DFT (PBE) gives MgZn2S2Se in P3m1, no. 156 (biaxially strained by -1.5% in the (0001) plane) a ΔE vs. the undeformed cell of 4.060 meV per atom and an average in-plane stress (tensile positive) of -1.891 GPa.

PET-MAD-S 1.6 (machine-learned potential) gives GeSb2Se2Te2 in I-4m2 an E_form of -0.03 eV atom⁻¹.